Simulation summary

r2SCAN+U gives double perovskite barium manganese tungstate a theoretical direct band gap of 2.43 eV and a theoretical SOC-corrected band gap of 2.40 eV.